According to DFT-HSE06, monoclinic Cd2BeZnS3Se (space group Pm) (remark: doubtful: it includes the strain energy of another functional's geometry) has a ΔE_mix vs. Amm2 Cd2Zn2S3Se and Amm2 Cd2Be2S3Se of 14.49 meV/atom.